Calculated properties

## gaseous SiFClBr2, name: dibromochlorofluorosilane
ωB97X-D3(BJ) results
distance between the silicon and fluorine atoms: 1.581 Å
distance between the silicon and chlorine atoms: 2.014 Å
distance between the central Si atom and a coordinating Br atom: 2.173 Å
θ(Br–Si–Br): 111 °
Br–Si–Cl valence angle: 110 °
Br–Si–F valence angle: 108 °